{"compound": "CdHgTe4Zn2", "space_group": "Cm", "method": "GLLB-SC", "reciprocal of the direction-averaged inverse hole effective mass [m_0]": 0.139}
{"compound": "ordered Na0.25K0.75Br", "space_group": "Cmmm", "method": "r2SCAN meta-GGA", "reciprocal of the direction-averaged inverse hole effective mass [m_0]": 1.328, "maximum phonon frequency at Γ (simulation cell) [cm⁻¹]": 156.4}
{"compound": "CsK4CuO2Se", "space_group": "P4/mmm", "method": "r²SCAN+D3(BJ)-ATM", "remark": "doubtful", "reciprocal of the direction-averaged inverse hole effective mass [m_0]": 3.664}
{"compound": "Ca2CuIO2", "space_group": "R-3m", "method": "MGGAC", "remark": "doubtful", "reciprocal of the direction-averaged inverse hole effective mass [m_0]": 4.072}
{"compound": "In2LiNaTe4", "space_group": "I-4", "method": "DFT (PBEsol)", "reciprocal of the direction-averaged inverse hole effective mass [m_0]": 0.401, "VRH shear modulus G [GPa]": 6.86, "isotropic Young's modulus in the Voigt–Reuss–Hill (VRH) scheme [GPa]": 18.79, "elastic stiffness coefficient c11 [GPa]": 31.67, "elastic stiffness coefficient c12 [GPa]": 19.11}
{"compound": "Na2CdSnSe4", "space_group": "I-4", "method": "DFT (PBEsol)", "reciprocal of the direction-averaged inverse hole effective mass [m_0]": 0.471}
{"compound": "Na2SiTe4Zn", "space_group": "I-4", "method": "r²SCAN+rVV10", "reciprocal of the direction-averaged inverse hole effective mass [m_0]": 0.437}
{"compound": "Ba5SnS6", "space_group": "C2/m", "method": "DFT (PBEsol)", "remark": "doubtful", "reciprocal of the direction-averaged inverse hole effective mass [m_0]": 1.695}
{"compound": "CaK4Se2SnTe2", "space_group": "Pm", "method": "mBEEF", "reciprocal of the direction-averaged inverse hole effective mass [m_0]": 1.246}
{"compound": "Zn2SiO4", "space_group": "I-42m", "method": "AM05", "reciprocal of the direction-averaged inverse hole effective mass [m_0]": 1.701, "VRH shear modulus G [GPa]": 37.84, "isotropic Young's modulus in the Voigt–Reuss–Hill (VRH) scheme [GPa]": 101.4, "elastic stiffness coefficient c11 [GPa]": 157.4, "elastic stiffness coefficient c12 [GPa]": 93.97}
{"compound": "Ga5NP4", "space_group": "I-4", "method": "MGGAC", "reciprocal of the direction-averaged inverse hole effective mass [m_0]": 0.355}
{"compound": "Cd2Mg3ZnTe6", "space_group": "P1", "method": "DFT (PBEsol)", "reciprocal of the direction-averaged inverse hole effective mass [m_0]": 0.280, "VRH shear modulus G [GPa]": 13.78, "isotropic Young's modulus in the Voigt–Reuss–Hill (VRH) scheme [GPa]": 37.06, "maximum phonon frequency at Γ (simulation cell) [cm⁻¹]": 258.9, "formation energy referenced to the Imm2 phases of CdZn2Te3 and CdMg2Te3 [meV/atom]": 4.939, "Poisson's ratio from the Hill-averaged bulk and shear moduli": 0.344}